Calculated properties

With RPBE+D3, we obtain for cubic GaLaLi2 in Fm-3m, no. 225 an E_f of -0.38 eV/atom. With PBE, we obtain for rhombohedral GaIn2ScO6 in R3, no. 146 an E_f of -2.06 eV/atom.